Simulation summary

| formula | symmetry | system | functional | strain normal to the (0001) plane [%] |
|---|---|---|---|---|
| trigonal ZnCoBa$_{2}$O$_{2}$S$_{2}$ | P3m1, trigonal | under biaxial strain of +3.6% in the (0001) plane | r²SCAN | -3.192 |
| hexagonal Zr$_{3}$O | P6$_{3}$22, hexagonal | under biaxial strain of +1% in the (0001) plane | r²SCAN | -0.702 |
| 9R-barium ruthenate | - | under biaxial strain of +1% in the (0001) plane | r²SCAN | -0.591 |
| trigonal Ga$_{2}$Pd$_{4}$Mg$_{3}$ | P$\bar{3}$m1, trigonal | under biaxial strain of -1.2% in the (0001) plane | r²SCAN | 0.924 |
| La6CuAuAl6Si4 | P-62m | +3% biaxial strain in the (0001) plane | r²SCAN | -2.172 |
| trigonal AlAsSiS | P3m1, trigonal | under biaxial strain of -0.5% in the (0001) plane | HSE06+D3 | 0.326 |
| trigonal ordered HfS$_{0.4}$Se$_{1.2}$Te$_{0.4}$ | P3m1, trigonal | under biaxial strain of -1.2% in the (0001) plane | r2SCAN+D3(BJ) | 0.539 |
| rhombohedral Al$_{4}$Ga$_{3}$P$_{6}$As | R3m, rhombohedral | under biaxial strain of +3.6% in the (0001) plane | HSE06 | -1.453 |
| rhombohedral CaRb$_{2}$Se$_{2}$O$_{8}$ | R$\bar{3}$m, rhombohedral | under biaxial strain of -2.25% in the (0001) plane | HSE06 | 1.459 |
| rhombohedral SnCaC$_{2}$O$_{6}$ | R$\bar{3}$, rhombohedral | under biaxial strain of +3% in the (0001) plane | HSE06 | -4.360 |
| trigonal sodium hexafluoroiridate(IV) | P$\bar{3}$1m, trigonal | under biaxial strain of +1% in the (0001) plane | HSE06 | -0.990 |
| ZrSeTe | P3m1 | +1.2% biaxial strain in the (0001) plane | r2SCAN+rVV10 | -0.682 |
| Cr3MnSe8 | R-3m | -1.5% biaxial strain in the (0001) plane | rev-vdW-DF2 | 1.750 |
| trigonal ordered SnS$_{1.5}$Se$_{0.5}$ | P3m1, trigonal | under biaxial strain of +2% in the (0001) plane | r2SCAN+D3(BJ) | -1.580 |
| hexagonal Ag$_{3}$Ni$_{2}$Y$_{3}$ | P$\bar{6}$2m, hexagonal | under biaxial strain of -2% in the (0001) plane | r²SCAN | 2.477 |
| Li2MgNi3H9 | P-3m1 | -1.5% biaxial strain in the (0001) plane | r²SCAN | 1.343 |